Calculated properties

compound, symmetry, case, theory, remark, result
Sb2Se2Te, "R-3m, #166", "S_Te, 1 in 7", HSE06+D3(BJ), doubtful: it includes the strain energy of another functional's geometry, ΔE_sub -0.21 eV
RbLi2F3 (rubidium lithium fluoride), "I4/mmm, #139", -, HSE, -, calculated widest DOS gap near the Fermi level E_F 9.553 eV; calculated energy gap between occupied and unoccupied states 9.553 eV
intermetallic CaPtAl (100), "P4/nmm, #129", 4.2 Å film, MS0, doubtful, density of states N(E) averaged over approximately E_F ± 0.2 eV 0.587 states/eV per atom
intermetallic V3Cu2 (001), "I4/mmm, #139", 20.6 Å film, BLYP, -, work function φ 3.89 eV